NbSi$_2$C$_3$ [Cmc2$_1$, orthorhombic]
functional: PBE
remark: doubtful: the cell and its end members may not have kept one structure
ΔH$_{mix}$ relative to SiC (P63mc) and NbC (P63mc): 333.1 meV/atom